PET-MAD-S 1.6 (machine-learned potential) run on gallium(III) sulfide (space group #44) finished: enthalpy of formation = -0.84 eV per atom; vs experiment: Ga2S3 (Cc): formation enthalpy = -122.8 kcal/mol (298 K)